First-principles data

HSEsol gives tetragonal NbAlBa2O6 (P4/mmm, tetragonal) (under 7.5 GPa) a theoretical band gap E_g of 1.52 eV. DFT (PBEsol) predicts that BaPbZr2O6 (Cmcm) (remark: doubtful: it includes the strain energy of another functional's geometry) has a ΔE_f of -2.95 eV per atom. r2SCAN meta-GGA gives a sheet of SnGeHf2O6 (+1% biaxial strain in its plane) a mean distance to the closest neighbouring atom of 2.051 Å, a thickness t measured between outermost atomic centres of 4.188 Å, a shortest bond length from Ge to its first coordination sphere of 1.997 Å and a longest Ge–neighbour distance in the first coordination sphere of 1.997 Å. DFT (PBE) predicts that orthorhombic GeBi2S2Te2 (Imm2, orthorhombic) has a cell volume per atom of 31.0 A^3/atom. DFT (PBE) predicts that monoclinic Ti2WNbO8 (Pm, monoclinic) (biaxially strained by +1.2% in the (100) plane) has a N(E) within ~0.4 eV of E_F of 0.455 states/eV per atom. PBE+D3(BJ) gives rhombohedral ZnSiN2 (R3m, rhombohedral) (biaxially strained by +0.8% in the (0001) plane) a cell volume per atom of 10.6 A^3/atom. DFT (PBEsol) predicts that rhombohedral YSb5O12 (R-3m, rhombohedral) has a cell volume per atom of 13.6 A^3/atom. DFT (PBE) predicts that fluorite-type CoSi2 (under 3 GPa) has a theoretical band gap E_g of 0.00 eV.